{"formula": "La2MgO4", "sg": "#139", "case": "strained +1.5% in shear between [110] and [001]", "xc": "PBEsol", "strain energy [meV per atom]": 0.757, "tangential stress [GPa]": 1.211}